DFT results

* In-Zn-O in the amorphous phase (In:Zn at. ratio 1:1), O atom (neighbours Zn at 1.97 Å (which has 4 O), In at 2.15 Å (5 O), In at 2.22 Å (6 O), In at 2.28 Å (5 O); 5.39 Å from the defect) at an O vacancy holding one H (charge 0; as H on metal; the missing O was bonded to 2 In and 2 Zn; nearest metals In at 2.0 Å, Zn at 2.1 Å, In at 2.2 Å, Zn at 2.3 Å and Zn at 3.0 Å): LAK on r2SCAN geometries (remark: not checked against measurements; a learned potential made the glass; it may ionize in a larger cell; this form is never the stable one in HSE06) ¹⁷O isotropic hyperfine coupling constant -50.6 MHz, principal ¹⁷O hyperfine coupling constant of smallest magnitude -39.1 MHz, principal value of A(¹⁷O) with the second-largest magnitude -39.2 MHz, principal ¹⁷O hyperfine coupling constant of largest magnitude -73.4 MHz
* Al3Lu (space group Pm-3m), Al on Lu's site paired with one Lu vacancy: PBEsol + transition-state theory with r2SCAN vibrations (remark: the same calculation in r2SCAN missed its lab check on diffusion in compounds; a lower path may exist) log₁₀ of the defect's own diffusivity (cm²/s, not multiplied by defect concentration) at 300 °C -28.8